{"formula": "(001) orthorhombic AuPt5Ca6 surface", "sg": "No. 71", "case": "slab thickness = 22.0 Å", "xc": "r2SCAN+SOC", "remark": "doubtful: it includes the strain energy of another functional's geometry", "surface energy [J/m2]": 0.88}
{"formula": "Mg4La2PtPd", "sg": "Amm2", "case": "(010) surface, 8.5 Å film", "xc": "HISS", "calculated band gap [eV]": 0.00}
{"formula": "orthorhombic CuZr2Ge4", "sg": "No. 63", "case": "aluminum incorporated on the germanium sublattice (site 2 of 4), x_Al = 6.25%", "xc": "DFT (r2SCAN)", "density of states within about 0.4 eV of the Fermi level [states/eV per atom]": 0.324}
{"formula": "(001) monoclinic In9Rh2 surface", "sg": "No. 14", "case": "slab thickness = 14.5 Å", "xc": "BEEF-vdW", "work function [eV]": 4.25}